formula & symmetry & case & theory & remark & result & experiment \\
\hline
sulvanite Cu3NbS4 & P-43m & neutral vacant Nb site (VNb), 32-atom cell & PBEsol & - & total spin magnetic moment of the cell 0.998 Bohr magnetons; largest atomic spin magnetic moment 0.104 Bohr magnetons & - \\
InAlS3 & Cm & two-dimensional structure, 2 layers & HSE06 & - & theoretical E_gap 1.96 eV & - \\
Cd3Hg3Se2Te4 & P3m1 & neutral vacant Hg site (VHg) (site 1 of 3), 36-atom cell & PW91 & - & theoretical highest occupied to lowest unoccupied eigenvalue gap 0.000 eV & - \\
half-Heusler TiPtGe & F-43m & Ni incorporated on the Pt sublattice (NiPt), 1 in 8 & PBE & - & lattice constant a 5.950 angstrom; average of the 8 shortest interatomic distances from the doping site 2.499 angstrom; volumetric strain based on volume per atom -1.821 % & - \\
K2SbNbO6 & Pmm2 & - & HSE06 & - & theoretical largest gap near EF 2.348 eV; theoretical highest occupied to lowest unoccupied eigenvalue gap 2.348 eV & - \\
(001)-oriented Mg2ZnO3 surface & Immm & 4.5 Å film & PW91 & - & theoretical lowest direct bandgap 0.374 eV & - \\
Si4Ge3C & P-43m & Al incorporated on the Si sublattice (AlSi), 12.5% Al & PBE & - & electronic DOS in a window of about ±0.4 eV centered on the Fermi energy 0.210 states/eV per atom & - \\
(110)-oriented zinc-blende GaP surface & - & 5.8 Å film & PBE0@PBE & - & EA 4.51 eV & electron affinity 3.45 eV (single crystal, (110) face, cleaved surface, approximate preliminary value, photoemission) \\
CdHg3SeTe3 & Cm & - & Stillinger-Weber (force field) & - & Voigt–Reuss–Hill shear modulus 17.03 GPa; E_VRH 45.32 GPa; largest normal-mode wavenumber at the simulation cell's Brillouin-zone center 225.5 cm-1; enthalpy of mixing ΔH_mix from the Cm end members Cd4SeTe3 and Hg4SeTe3 -9.297 meV atom⁻¹; Poisson's ratio from the Hill-averaged bulk and shear moduli 0.331; longitudinal wave velocity of the polycrystalline aggregate 2.982 km s⁻¹ & - \\
In2AlP2As & P-3m1 & neutral P-on-As antisite, 24-atom cell & LDA & - & electronic DOS in a window of about ±0.4 eV centered on the Fermi energy 0.408 states/eV per atom & - \\
hcp Ir & - & neutral native Ir interstitial (Ir_i), 36-atom cell, from the pure elements & MEAM (force field) & doubtful: the cell isn't fully relaxed & ΔEf 17.52 eV & - \\
WMoS3Se & R3m & neutral vacant Se site (VSe), 24-atom cell & PBEsol & - & theoretical largest gap near EF 0.469 eV; theoretical highest occupied to lowest unoccupied eigenvalue gap 0.469 eV & - \\
(10-10)-oriented L11 NiCu surface & - & 5.7 Å film & PBEsol & - & electronic DOS in a window of about ±0.2 eV centered on the Fermi energy 1.177 states/eV per atom; largest atomic spin magnetic moment 0.572 Bohr magnetons & - \\
TaNb2V2N5 & P3m1 & - & PBEsol & doubtful: the average over energy may be far from the value at the Fermi level itself, and can even change the other way & electronic DOS in a window of about ±0.4 eV centered on the Fermi energy 0.160 states/eV per atom & - \\
AgBiS2 & R-3m & (11-20) surface, 6.2 Å film & PBEsol & - & EA 4.51 eV & - \\
SnSi3CGe3 & P3m1 & neutral Ge on the Sn site (GeSn), 32-atom cell & GFN1-xTB (tight binding) & - & electronic DOS in a window of about ±0.4 eV centered on the Fermi energy 0.254 states/eV per atom & - \\
GaAlS3 & R3c & neutral vacant Ga site (VGa), 40-atom cell & PBEsol & doubtful: the moment doesn't fit the electron count, so bands are partly filled on this k-mesh & total spin magnetic moment of the cell 0.805 Bohr magnetons; largest atomic spin magnetic moment 0.075 Bohr magnetons & - \\
Re3S4Cl & P-1 & - & PBE+D3(BJ) & - & lattice constant a 6.336 angstrom; unit-cell edge length b 6.388 angstrom; unit cell dimension c 8.574 angstrom; ρ 7.491 g/cm3; mean NN distance 2.378 angstrom; mean layer spacing 7.928 angstrom & - \\
(001)-oriented KNiS2 surface & C2/c & 10.2 Å film & PBE & - & surface energy σ 0.40 J/m^2 & - \\
(110)-oriented PdPtS2 surface & Pmm2 & 15.1 Å film & PBEsol & - & theoretical E_gap 0.16 eV & - \\
(11-20)-oriented ordered Sr0.5Ca0.5F2 surface & R-3m & 4.0 Å film & PBEsol & - & theoretical lowest direct bandgap 5.983 eV & - \\
1T-PtSe2 & P-3m1 & neutral Se vacancy, 27-atom cell, Se-rich & PBE+D3(BJ) & - & ΔEf 2.33 eV & - \\
(10-10)-oriented RbC8 surface & P6/mmm & 12.9 Å film & PBE & - & WF 2.84 eV & - \\
ordered In0.5Ga0.5P & Cm & - & PET-MAD-S 1.6 (machine-learned potential) & - & Voigt–Reuss–Hill shear modulus 39.82 GPa; E_VRH 100.7 GPa; Poisson's ratio from the Hill-averaged bulk and shear moduli 0.264; empirical Vickers hardness estimate 6.013 GPa; longitudinal wave velocity of the polycrystalline aggregate 5.264 km s⁻¹; aggregate shear-wave velocity VS 2.981 km s⁻¹ & - \\
(010)-oriented Ga-I surface & - & 11.5 Å film & PBEsol & - & mean NN distance 2.598 angstrom; geometric slab thickness excluding atomic radii 9.512 angstrom; shortest interatomic distance d_min 2.548 angstrom & - \\
(110)-oriented MnZn surface & Pm-3m & 8.5 Å film & LDA & not the ground state & WF 4.47 eV & - \\
GaInAlN3 & C2/m & - & PBEsol & - & theoretical lowest direct bandgap 1.510 eV & - \\
ordered Sb2Se0.5S2.5 & Cm & two-dimensional structure, 3 layers & PBE+D3 & - & theoretical E_gap 0.24 eV & - \\
spinel Ni2GeO4 & - & Sb incorporated on the Ge sublattice (SbGe), 1 in 4 & PBEsol & doubtful: the moment doesn't fit the electron count, so bands are partly filled on this k-mesh & total spin magnetic moment of the cell 15.1 Bohr magnetons; largest atomic spin magnetic moment 1.501 Bohr magnetons & - \\
TiGeSi2O8 & Immm & P incorporated on the O sublattice (PO) (next to 2 Si and 1 Ti), 1 in 24 & WC & - & total spin magnetic moment of the cell 1.033 Bohr magnetons; largest atomic spin magnetic moment 0.633 Bohr magnetons & - \\
(110)-oriented L10 CoPt surface & - & 7.6 Å film & MEAM (force field) & - & surface energy σ 2.38 J/m^2 & - \\
Mg4Zn3O7 & C2/m & - & r2SCAN+rVV10 & - & directional harmonic mean hole mass ⟨1/mh*⟩⁻¹ 1.417 mₑ & - \\